Calculated properties

tetragonal garnet calcium metagermanate, interstitial H (H(i)), under the most favorable growth conditions for the defect by r2SCAN with HSE06 band edges -> formation energy with Fermi level at valence band top (charge +1) -2.40 eV, formation energy with Fermi level at valence band top (charge -1) 6.07 eV
molybdenum disulfide, Ar(i) migration, bulk 2H, neutral by RPA+ on r2SCAN's orbitals (remark: r2SCAN's barrier changed by -0.35 eV from the smaller supercell to the larger, so it may not be converged in the cell's size; this method missed its lab check) -> migration barrier (within the (0 0 1) plane) 1.45 eV
PbFe2(AsO4)2(OH)2 (C2/m), (001) surface, ending in half a plane of PbO2 over As, from the bulk band edges by HSE06 -> electron affinity 4.39 eV
SrSnO3 (Imma), O vacancy, site 8g at 0.25 0.04 0.25 by DD-RSH-CAM (remark: further charges may be stable; The perfect crystal gains by a distortion that a defect or a carrier set off in another calculation, so it is probably unstable at 0 K, and these numbers are for the undistorted form) -> emission width at 300 K (hole capture at charge +1) 0.62 eV